formula & space group & case & method & remark & ¹⁷O HFC principal value A_ii (lowest in magnitude) [MHz] & oxygen-17 hyperfine interaction tensor eigenvalue with the middle absolute value [MHz] & largest-magnitude principal value of the ¹⁷O hyperfine tensor [MHz] & core spin-polarisation contribution to A_iso(¹⁷O) [MHz] \\
\hline
α-quartz SiO2 & P3221 & vacancy of O next to a vacancy of Si, charge +1, spin 1/2, about C1 symmetry, nucleus: O with 2 Si at 1.71 to 1.72 Å, part of the defect, 2.93 Å from the atom with the most spin & HSE06 hybrid DFT & this charge is never the stable one & 0.20 & 0.40 & -3.17 & 0.74 \\